First-principles data

* LiCrSiO4 in Imma, #74, neutral vacant oxygen site: r2SCAN+U change in net spin moment caused by a single vacancy 0.00 Bohr magnetons